DFT (r2SCAN) predicts that a two-dimensional structure of NbWS4 (ε_biax = +1.5% in plane) has a vacuum work function of 6.10 eV.